According to DD-r²SCAN, Cd_Hf in monoclinic hafnium oxide (No. 14) (net spin moment: 0 μB for charge 0, 1 μB for charge -1) (remark: a lower electronic state was found; one charge is never the lowest (negative U); one vibration describes it poorly; from an extrapolated curve; such barriers missed their lab check, and real ones can be far lower) has a Marcus capture barrier (electron capture at charge 0) of 0.15 eV.
At the r²SCAN+rVV10 with PBEsol's Born charges and ε∞ level, SrTiO3 perovskite ((111) film at +2% biaxial strain, space group Cc, pseudocubic axes a ≤ b ≤ c, single domain at 0 K and fixed strain) (remark: this method missed its lab check; functionals disagree over twofold along one direction; functionals give different space groups; the cell is polar, so this may be a frozen ferroelectric's response; omits the quantum motion that keeps real SrTiO3 non-polar) shows a lowest principal static permittivity of 67.7, a middle principal static permittivity of 99.6 and a highest principal static permittivity of 241.